BLYP predicts that Ge2LaNiRu (I-4m2) (remark: doubtful: it includes the strain energy of another functional's geometry) has a heat of formation of -0.52 eV per atom.
DFT (PBEsol) gives TaWNb2C4 (P3m1) a heat of formation of -0.23 eV per atom.